DFT results

hydroxylated α-Al2O3(0001) surface with 15.3 bridging OH groups per nm², band of the C-H stretch of CH3 bonded to O (one mode per cell) at the reacting site after the step O-H* + Hf(OMe)4 → O-Hf(OMe)3* + MeOH, A_cell = 1.4 nm² by rev-vdW-DF2 (remark: such values missed their lab check in r2SCAN+rVV10; the product may have lower forms) -> harmonic wavenumber 2894 cm-1